DFT results

At the r2SCAN level, CuRu2La2 (#71) (remark: elastically unstable) shows a 44 component of the elastic stiffness tensor in Voigt notation of -9.3 GPa, a 55 component of the elastic stiffness tensor in Voigt notation of 22.5 GPa and a 66 component of the elastic stiffness tensor in Voigt notation of 29.3 GPa. According to r2SCAN, RhHoGe2 (#71) has a 11 component of the elastic stiffness tensor in Voigt notation of 202 GPa, a 12 component of the elastic stiffness tensor in Voigt notation of 58.1 GPa, a 13 component of the elastic stiffness tensor in Voigt notation of 104 GPa, a 22 component of the elastic stiffness tensor in Voigt notation of 253 GPa, a 23 component of the elastic stiffness tensor in Voigt notation of 83.1 GPa and a 33 component of the elastic stiffness tensor in Voigt notation of 183 GPa. At the r2SCAN+rVV10 level, PtNiTe4 (#10) shows a 46 component of the elastic stiffness tensor in Voigt notation of -12.4 GPa. According to r2SCAN+rVV10, BiTeSe (#12) has a 46 component of the elastic stiffness tensor in Voigt notation of 4.3 GPa.